DFT (r2SCAN) run on BaZn2(BO3)2 (P212121) (remark: signs depend on the cell's orientation) finished: d14 = 10.5 pC/N, d25 = -0.4 pC/N, d36 = -1.5 pC/N